VSnAs2Cl2 [P2/m], at 0.5 GPa by DFT-HSE06 -> theoretical band gap 0.0 eV
Ta2AsP [Imm2, no. 44], +1.5% uniaxial strain along [010] by DFT-PBE -> longest distance from As to its first shell of neighbours 2.630 Å, mean transverse strain -0.533 %